Computed values

With HSE06 (partly with r2SCAN force constants) + T-matrix and Boltzmann transport, we obtain for a copper interstitial (Cu_{i}) in 3C-carborundum (F-43m) (defects of charge +1 at 1 × 10²⁰ cm⁻³, no scattering by free electrons or holes) (remark: the same calculation in r2SCAN missed its lab check on dopants that give free carriers; the defect's scattering is probably a little low; may not be converged in the phonon mesh) a phonon thermal conductivity degradation (T = 300 K) of 58 % and a thermal resistivity increment ΔW (300 K) of 2.5 m K/kW.